DFT results

[r²SCAN with spin–orbit coupling + Boltzmann transport] antifluorite Rh2P (remark: the same calculation in r2SCAN missed its lab check): electron mean free path λ at 295 K, from the ρλ product and the phonon-limited resistivity = 24.3 nm, λ_e (current-weighted, T = 295 K) = 24.8 nm
[r²SCAN with spin–orbit coupling + Boltzmann transport] cubic Laves phase ZrMo2 (remark: the same calculation in r2SCAN missed its lab check): electron mean free path λ at 295 K, from the ρλ product and the phonon-limited resistivity = 9.32 nm, λ_e (current-weighted, T = 295 K) = 10.2 nm